Q: What does r²SCAN give for cubic Sc5La3O12 in Ia-3d, cubic?
A: The energy separation between the two highest valence bands is 0.08 eV.

Task: estimate the r²SCAN result for orthorhombic lanthanum silver oxysulfide in Pcca, orthorhombic.
Answer: energy separation between the two highest valence bands 0.04 eV

Task: estimate the r²SCAN result for monoclinic In5Tb3S12 in P21/m, monoclinic.
Answer: energy separation between the two highest valence bands 0.03 eV

Task: estimate the r²SCAN+rVV10 result for 1T-SnSe2 in P-3m1.
Answer: energy separation between the two highest valence bands 0.00 eV

Task: estimate the r²SCAN result for triclinic AgPm3O6 in P-1, triclinic.
Answer: energy separation between the two highest valence bands 0.06 eV

Q: What does r²SCAN+rVV10 give for monoclinic C13H14O2 in P21, monoclinic?
A: The energy separation between the two highest valence bands is 0.00 eV.

Q: What does r²SCAN give for rhombohedral ordered Cd0.2Zn0.8Se in R3m, rhombohedral?
A: The energy separation between the two highest valence bands is 0.00 eV.

Task: estimate the r²SCAN result for NaIn(AsO4)F in C2/c.
Answer: energy separation between the two highest valence bands 0.02 eV

Task: estimate the r²SCAN result for rhombohedral PbZrB2O6 in R-3c, rhombohedral.
Answer: energy separation between the two highest valence bands 0.00 eV

Task: estimate the r²SCAN+rVV10 result for trigonal La6Ge3Se14 in P3, trigonal.
Answer: energy separation between the two highest valence bands 0.74 eV

Task: estimate the r²SCAN result for trigonal RhNaSe2 in P-3m1, trigonal.
Answer: energy separation between the two highest valence bands 0.18 eV

Task: estimate the r²SCAN result for rhombohedral YSr2SbO6 in R-3, rhombohedral.
Answer: energy separation between the two highest valence bands 0.12 eV

Q: What does r²SCAN give for monoclinic bismuth antimonate in P21/c, monoclinic?
A: The energy separation between the two highest valence bands is 0.55 eV.

Task: estimate the r²SCAN+rVV10 result for rhombohedral SbS24I3 in R3m, rhombohedral.
Answer: energy separation between the two highest valence bands 0.00 eV

Q: What does r²SCAN+rVV10 give for Ba3V4S13 in C2/c?
A: The energy separation between the two highest valence bands is 0.00 eV.

Q: What does r²SCAN give for Na3HoSc2Se6 in C2/m?
A: The energy separation between the two highest valence bands is 0.00 eV.

Q: What does r²SCAN give for tetragonal MgKP in P4/nmm, tetragonal?
A: The energy separation between the two highest valence bands is 0.00 eV.

Task: estimate the r²SCAN result for cubic spinel zinc germanate.
Answer: energy separation between the two highest valence bands 0.00 eV

Q: What does r²SCAN give for tetragonal MgBiO2F in P4mm, tetragonal?
A: The energy separation between the two highest valence bands is 0.01 eV.

Task: estimate the r²SCAN+rVV10 result for triclinic C11H10N4O3S2 in P-1, triclinic.
Answer: energy separation between the two highest valence bands 0.02 eV

Task: estimate the r²SCAN result for orthorhombic Rh2VScSb2 in Pmn21, orthorhombic.
Answer: energy separation between the two highest valence bands 0.17 eV

Q: What does r²SCAN give for rhombohedral SnCdTl2O6 in R3, rhombohedral?
A: The energy separation between the two highest valence bands is 0.00 eV.

Q: What does r²SCAN give for grossular (Al2Ca3Si3O12)?
A: The energy separation between the two highest valence bands is 0.00 eV.

Task: estimate the r²SCAN+rVV10 result for trigonal ZrHg3Se2Cl6 in P-3m1, trigonal.
Answer: energy separation between the two highest valence bands 0.00 eV